According to GGA-PBEsol, monoclinic Ag<sub>3</sub>CdPt<sub>6</sub> in No. 6 (+2.25% equibiaxial strain in (010)) has a density of states within about 0.2 eV of the Fermi level of 0.647 states/eV per atom and a mean in-plane stress, positive in tension of 7.380 GPa.

At the GGA-PBEsol level, tetragonal MnNNi<sub>2</sub>Pt in No. 123 shows a volume of 10.8 Å³ per atom.

At the r²SCAN level, Si3Ge2Sn in I-4m2 (-2.4% uniaxial strain along [001]) shows an energy relative to the unstrained cell of 4.374 meV/atom and a uniaxial stress, positive in tension of -2.422 GPa.

At the GGA-PBEsol level, rhombohedral At<sub>2</sub>KNaO<sub>6</sub> in No. 146 shows a bulk modulus of 49 GPa.

According to GFN1-xTB (tight binding), rock salt InP in No. 225 ((110) biaxial strain, ε<sub>∥</sub> = +1%, ε<sub>⊥</sub> = 0) has an energy relative to the unstrained cell of 3.072 meV/atom and a mean in-plane stress, positive in tension of 2.213 GPa.

At the DD-RSH-CAM level, cubic F<sub>6</sub>MnTi in No. 225 (ε_[111] = -2%, uniaxial) shows a theoretical band gap of 8.36 eV.

According to Stillinger-Weber (force field), Cd2Hg2ZnS5 in R3m (-1.5% biaxial strain in the (0001) plane) (remark: without LO-TO splitting) has a highest zone-center phonon frequency of 446 cm⁻¹.

According to PET-OMat-S (machine-learned potential), orthorhombic C<sub>4</sub>MoNbW<sub>2</sub> in No. 35 has a shear modulus (Hill average) of 221.0 GPa, a Young's modulus (Hill average) of 545.0 GPa, a Poisson's ratio (Hill average) of 0.233, a longitudinal speed of sound in a polycrystal of 7.392 km/s, a transverse speed of sound in a polycrystal of 4.362 km/s and an elastic Debye temperature of 650.9 K.

At the PET-OMAD-S (machine-learned potential) level, hexagonal C<sub>2</sub>GaNb<sub>3</sub> in No. 194 (remark: without LO-TO splitting) shows a highest zone-center phonon frequency of 629 cm⁻¹.

At the PET-MAD-S 1.6 (machine-learned potential) level, trigonal Ga<sub>2</sub>In<sub>2</sub>NSb<sub>3</sub> in No. 156 ([11-20]–[0001] shear strain: +3.6%) shows a lowest optical phonon at the zone centre (negative if imaginary) of 32.44 cm⁻¹.

At the HSE06+BSE level, monoclinic ordered Mo<sub>0.75</sub>W<sub>0.25</sub>O<sub>3</sub> in No. 8 ((001) biaxial strain, ε<sub>∥</sub> = +2.4%, ε<sub>⊥</sub> = 0) shows a binding energy of the lowest direct exciton of 0.509 eV.

At the HSE level, monoclinic CaO<sub>2</sub> in No. 15 shows a volume of 12.7 Å³ per atom.

At the MACE-MPA-0 (machine-learned potential) level, monoclinic AsGa<sub>2</sub>In<sub>2</sub>P<sub>2</sub>Sb in No. 3 shows a longitudinal speed of sound in a polycrystal of 4.390 km/s, a transverse speed of sound in a polycrystal of 2.339 km/s and an elastic Debye temperature of 260.7 K.

At the GGA-PBEsol level, monoclinic Cd<sub>3</sub>Se<sub>3</sub>TeZn in No. 8 shows a mean electron effective mass of 0.06 electron masses.

According to GW (G0W0 from r2SCAN), rhombohedral Al<sub>2</sub>GaN<sub>5</sub>Sc<sub>2</sub> in No. 160 has a theoretical smallest direct gap of 2.870 eV.

At the r²SCAN level, hexagonal FeNiP in No. 189 shows a lowest optical phonon at the zone centre (negative if imaginary) of 121.0 cm⁻¹.